Simulation summary

A neutral Rb vacancy in Rb2LiInF6 (Fm-3m) (40-atom cell) was studied in GGA-PBEsol, where its M_tot per cell equals 0.996 Bohr magnetons and its highest spin moment of any atom equals 0.045 Bohr magnetons.
Within HSE, Ca substituting for Sr in SrAgP (P63/mmc) (1 in 18) is found to have a calculated maximum bandgap in the neighbourhood of the Fermi energy of 0.982 eV and a calculated energy gap between occupied and unoccupied states of 0.982 eV.
A (010)-oriented film of Cr2W3V3 (~8 Å thick ({110} of the parent tetragonal lattice), outermost V replaced by Mo) was studied in GGA-PBEsol, where its electron work function equals 4.9 eV.
Within GGA-PBEsol, PtCu6 (R-3) is found to have a B_0 of 184 GPa.
CuSr2O2ClI (I4mm, No. 107) was studied in BEEF-vdW, where its density of states N(E) averaged over approximately E_F ± 0.2 eV equals 0.129 states/eV per atom.
The (010) surface of Y2Te3 (Fddd) (12.1 Å film) was studied in HSE, where its surface energy equals 0.4 J/m².
Sc_Nb in VNbO5 (Pnma, No. 62) (1 of 4 replaced) was studied in HSE, where its calculated energy gap between occupied and unoccupied states equals 1.323 eV, its M_tot per cell equals 2 Bohr magnetons and its highest spin moment of any atom equals 0.726 Bohr magnetons.
Within r²SCAN+rVV10, PbMgS2 (R-3m, No. 166) is found to have a volume of 22 Å³ per atom.
BiSc4Sb2 (I-42d, No. 122) was studied in r²SCAN, where its density of states N(E) averaged over approximately E_F ± 0.4 eV equals 0.960 states/eV per atom.
Within r²SCAN, Si_P in ZnGePAs (I2_12_12_1, No. 24) (1 of 8 replaced) is found to have an a-axis length of 5.526 angstrom, a lattice parameter b of 5.575 angstrom, a c of 11.04 angstrom, a mean distance between the dopant and its 4 nearest neighbours of 2.383 angstrom and a lattice volume change on a per-atom basis of 0.411 %.
MgMoF6 (R-3) was studied in rev-vdW-DF2, where its spin polarization P close to the Fermi level equals 100 % and its highest spin moment of any atom equals 1.719 Bohr magnetons.
Within GGA-PBEsol, Mg2SbAs3 (Cmc2_1, No. 36) is found to have a volume of 27 Å³ per atom.
V_Sb^0 (site 2 of 2) in B4PAsSb2 (R3m, No. 160) (32-site supercell) was studied in GGA-PBEsol (remark: doubtful: the moment doesn't fit the electron count, so bands are partly filled on this k-mesh), where its M_tot per cell equals 0.625 Bohr magnetons and its highest spin moment of any atom equals 0.178 Bohr magnetons.
Within r²SCAN, CuGeNO (Pmc21) is found to have a calculated band-gap energy of 1.1 eV.
The (100) surface plane of HfO2 (hafnium oxide) (Pbcn, No. 60) (9.8 Å slab) was studied in HSE, where its E_vac − E_VBM equals 8.4 eV.
Within r²SCAN, ZnZr6Sb2 (10-10) (P-62m, No. 189) (13.2 Å slab) is found to have a mean NN distance of 2.845 angstrom, a slab thickness between the outermost nuclei of 11.36 angstrom and a minimum distance between any two atoms of 2.680 angstrom.
Mg2Pb3S3Se2 (R3m) was studied in r²SCAN, where its electron band mass equals 0.31 m_e.
W substituting for Ta in HfZrTaSi6 (P2) (1 in 4) was studied in GGA-PBEsol, where its density of states N(E) averaged over approximately E_F ± 0.4 eV equals 0.268 states/eV per atom.
Within HSE, Al_Zn (site 2 of 3) in Zn3Mg3S4Se2 (P3m1, No. 156) (1 of 12 replaced) (remark: doubtful) is found to have a M_tot per cell of 0.000 Bohr magnetons and a highest spin moment of any atom of 0.000 Bohr magnetons.
Experimentally, TiS2 (1T, P-3m1) has a band gap of 0.17 eV. cubic TiS2 (Fd-3m) was studied in HISS+SOC, where its calculated maximum bandgap in the neighbourhood of the Fermi energy equals 0.564 eV and its calculated energy gap between occupied and unoccupied states equals 0.564 eV.
CuAgGeSe3 (010) (Cc, No. 9) (18.1 Å slab) was studied in r²SCAN, where its CBM depth below vacuum equals 4.9 eV.
A neutral Ni vacancy (11-fold site) in LaPdNi4 (Cmmm) (36-atom cell, from the pure elements) was studied in MACE-MPA-0 (machine-learned potential), where its formation enthalpy equals 0.7 eV.
Within r²SCAN, Ga3Au4ScSr2 (P-4m2, No. 115) is found to have a density of states N(E) averaged over approximately E_F ± 0.4 eV of 0.553 states/eV per atom.
The (001) surface of EuMoO4 (I41/a) (11.5 Å film) was studied in GGA-PBEsol, where its mean NN distance equals 1.897 angstrom, its slab thickness between the outermost nuclei equals 10.45 angstrom and its minimum distance between any two atoms equals 1.758 angstrom.
Within LDA, Sb substituting for Si (site 4 of 7) in Si7C3 (Cm) (1 in 21) is found to have a density of states N(E) averaged over approximately E_F ± 0.4 eV of 0.134 states/eV per atom.
Within r²SCAN, PtNi3La2Si2Ge2 (I2_12_12_1, No. 24) is found to have a formation energy of -0.8 eV/atom.
Si substituting for Ga (next to 7 Ga, 6 Ni and 1 Sc) in ScNi5Ga7 (Imm2) (7.14% Si) was studied in HSE (remark: doubtful: the average over energy may be far from the value at the Fermi level itself, and can even change the other way), where its density of states N(E) averaged over approximately E_F ± 0.4 eV equals 0.323 states/eV per atom.
Within GGA-PBEsol, Pd_Ge^0 in Pd2BaGe (P6_3/mmc, No. 194) (32-site supercell) is found to have a density of states N(E) averaged over approximately E_F ± 0.4 eV of 0.530 states/eV per atom.
Within HSE, Ge5SSe3Te (11-20) (R3m, No. 160) (4.0 Å slab) is found to have a calculated smallest valence-to-conduction band gap at the same k-point of 1.553 eV.
Within r²SCAN, the (0001) surface plane of Pd (palladium) (R-3m, No. 166) (4.5 Å slab) is found to have a mean NN distance of 2.749 angstrom, a slab thickness between the outermost nuclei of 2.278 angstrom and a minimum distance between any two atoms of 2.749 angstrom.
Within LDA+U, a neutral F vacancy (site 5 of 6) in a sheet of MnAs2F12 (45-atom cell) (remark: doubtful) is found to have an E_vac − E_VBM of 7.8 eV.
Within HSE06+D3(BJ), 1T-NbS2 (P-3m1) is found to have a density of states N(E) averaged over approximately E_F ± 0.4 eV of 0.462 states/eV per atom.